[DFT-r2SCAN] reduced-density amorphous InGaZnO4 (ρ = 4.75 g cm⁻³), O atom (bonded to 1 In, 1 Ga and 2 Zn; 3.20 Å from the defect) at interstitial H (charge -1; as H on metal; nearest metals Ga at 1.6 Å, In at 2.9 Å, Zn at 2.9 Å, In at 3.1 Å and Zn at 3.1 Å) (remark: such values missed their lab check; a learned potential made the glass; the structure isn't a minimum in HSE06; usually not the lowest form at this charge; includes a lasting rearrangement of the glass): C_Q(¹⁷O) = -2.79 MHz, ηQ = 0.36